A substitutional Ge impurity at the Ta site in 2H-TaSe2 (1 out of 8) was studied in HSE06+D3(BJ) (remark: doubtful: the cells may differ in a second way, such as a distortion that only some of them made, so their differences needn't come from the stated change), where its density of states within about 0.4 eV of the Fermi energy equals 0.407 states/eV per atom.